Computed values

crystal & case & theory & remark & thermochemical threshold at 0 K [eV] \\
\hline
reaction Al(OAc)$_{2}$(g) + e⁻ → Al(OAc)(g) + OAc⁻(g) & - & CCSD(T)//ωB97X-D3(BJ) & not checked against measurements & 0.67 \\
fragmentation of a free Co(NO) molecule into Co⁺ + NO⁻ by inelastic electron scattering & - & CCSD(T)//ωB97X-D3(BJ) & not checked against measurements; a ground state's spin is unsure; lacks the spin-orbit correction & 8.72 \\
SnCl$_{2}$I + Cl⁺ + 2e⁻ channel in the electron ionization of gas-phase SnCl$_{3}$I & - & B2GP-PLYP-D3(BJ)//ωB97X-D3(BJ) & not checked against measurements & 16.31 \\
TaCl$_{3}$(OAc) + Cl⁺ + 2e⁻ channel in the electron ionization of gas-phase TaCl$_{4}$(OAc) & - & ωB97M-V//ωB97X-D3(BJ) & not checked against measurements & 16.76 \\
gas-phase dissociative ionization e⁻ + Co(MeCp)(CO) → Co(CO) + MeCp⁺ + 2 e⁻ & - & r2SCAN-D4//ωB97X-D3(BJ) & not checked against measurements; a ground state's spin is unsure & 11.63 \\
gas-phase dissociative electron attachment e⁻ + WOCl4(OMe2) → WOCl3(OMe2)⁻ + Cl & - & B2GP-PLYP-D3(BJ)//ωB97X-D3(BJ) & not checked against measurements; a ground state's spin is unsure & 1.22 \\
the gas-phase dissociative ionization e⁻ + TaCl2(NMe2) → TaCl(NMe2)⁺ + Cl + 2 e⁻ & - & ωB97M-V//ωB97X-D3(BJ) & not checked against measurements; a ground state's spin is unsure; spin-contaminated & 11.56 \\
gas-phase dissociative ionization e⁻ + InCl3(NCMe) → InCl3 + MeCN⁺ + 2 e⁻ & NCMe: acetonitrile & PBE0-D3(BJ)//ωB97X-D3(BJ) & not checked against measurements & 12.70 \\
VBr$_{3}$ + Br⁺ + 2e⁻ channel in the electron ionization of gas-phase VBr$_{4}$ & - & CCSD(T)//ωB97X-D3(BJ) & not checked against measurements; some of this molecule's thresholds have a large triples correction & 14.32 \\
dissociative ionization of gaseous AsH$_{2}$(CF$_{3}$) by electron impact to give AsH$_{2}$ + CF$_{3}$⁺ + 2 e⁻ & - & CCSD(T)//ωB97X-D3(BJ) & not checked against measurements & 11.73 \\
formation of the ZnH⁺/SH⁻ ion pair in electron collisions with free ZnH(SH) molecules & - & PBE0-D3(BJ)//ωB97X-D3(BJ) & not checked against measurements & 9.34 \\
the gas-phase dissociative electron attachment e⁻ + CaH2 → CaH + H⁻ & - & ωB97M-V//ωB97X-D3(BJ) & not checked against measurements & 1.92 \\
CH$_{2}$⁻ + O dissociation channel of electron attachment to an isolated HCHO molecule & - & PBE0-D3(BJ)//ωB97X-D3(BJ) & not checked against measurements & 6.94 \\
electron-induced dipolar dissociation of gaseous CoOI into I⁻ and CoO⁺ & - & PBE0-D3(BJ)//ωB97X-D3(BJ) & not checked against measurements & 8.55 \\
HfCl(OH)$_{2}$ + Cl⁻ channel of DEA to gaseous HfCl$_{2}$(OH)$_{2}$ & - & PBE0-D3(BJ)//ωB97X-D3(BJ) & not checked against measurements & 1.74 \\
the gas-phase dissociative electron attachment e⁻ + Si(vinyl)Cl2 → Si(vinyl)Cl⁻ + Cl & - & PBE0-D3(BJ)//ωB97X-D3(BJ) & not checked against measurements & 2.15 \\
gas-phase dissociative electron attachment e⁻ + IrMe(CO)3 → IrMe(CO)2⁻ + CO & - & PBE0-D3(BJ)//ωB97X-D3(BJ) & not checked against measurements & 0.31 \\
gas-phase dissociative ionization e⁻ + AlMe2(PH3) → AlMe2⁺ + PH3 + 2 e⁻ & - & B2GP-PLYP-D3(BJ)//ωB97X-D3(BJ) & not checked against measurements & 6.51 \\
gas-phase dissociative ionization e⁻ + BMe(NEt2) → B(NEt2)⁺ + CH3 + 2 e⁻ & - & PBE0-D3(BJ)//ωB97X-D3(BJ) & not checked against measurements & 10.77 \\
gas-phase dissociative electron attachment e⁻ + AlCpCl2 → AlCpCl⁻ (rearranged) + Cl & - & ωB97M-V//ωB97X-D3(BJ) & not checked against measurements & 2.98 \\
ionizing electron–Zn(OSiH$_{3}$) collision yielding neutral Zn, a rearranged SiH$_{3}$O cation and 2 free electrons in the gas phase & - & ωB97M-V//ωB97X-D3(BJ) & not checked against measurements & 8.13 \\
the gas-phase dissociative electron attachment e⁻ + CoO2 → CoO⁻ + O & - & PBE0-D3(BJ)//ωB97X-D3(BJ) & not checked against measurements; a ground state's spin is unsure & 1.93 \\
electron-attachment-induced dissociation of gaseous ReS into S⁻ and a neutral rhenium atom & - & r2SCAN-D4//ωB97X-D3(BJ) & not checked against measurements; a ground state's spin is unsure & 2.40 \\
the gas-phase dissociative ionization e⁻ + BHBr → BBr + H⁺ + 2 e⁻ & - & r2SCAN-D4//ωB97X-D3(BJ) & not checked against measurements & 16.67 \\
gas-phase ion-pair formation e⁻ + Ru(EtCp)2 → Ru(EtCp)⁺ + EtCp⁻ + e⁻ & - & PBE0-D3(BJ)//ωB97X-D3(BJ) & not checked against measurements & 9.74 \\
the gas-phase dissociative electron attachment e⁻ + PHBr2 → PBr2⁻ + H & - & PBE0-D3(BJ)//ωB97X-D3(BJ) & not checked against measurements & 1.21 \\
CrF$_{2}$ + F⁺ + 2e⁻ channel in the electron ionization of gas-phase CrF$_{3}$ & - & ωB97M-V//ωB97X-D3(BJ) & not checked against measurements & 22.00 \\
the gas-phase dissociative ionization e⁻ + WS2 → WS + S⁺ + 2 e⁻ & - & CCSD(T)//ωB97X-D3(BJ) & not checked against measurements; a ground state's spin is unsure & 15.30 \\
gas-phase dissociative ionization e⁻ + S(OMe)2 → S(OMe) + OCH3⁺ (rearranged) + 2 e⁻ & - & r2SCAN-D4//ωB97X-D3(BJ) & not checked against measurements & 9.94 \\
gas-phase dissociative ionization e⁻ + BMe2(OMe) → BMe2⁺ + OCH3 + 2 e⁻ & - & CCSD(T)//ωB97X-D3(BJ) & not checked against measurements & 11.97 \\
reaction BF$_{2}$(OH)(g) + e⁻ → BF$_{2}$(g) + OH⁻(g) & - & CCSD(T)//ωB97X-D3(BJ) & not checked against measurements & 4.67 \\
gas-phase ion-pair formation e⁻ + Se(OH)(OMe) → Se(OH)⁻ + OCH3⁺ (rearranged) + e⁻ & - & B2GP-PLYP-D3(BJ)//ωB97X-D3(BJ) & not checked against measurements & 7.88 \\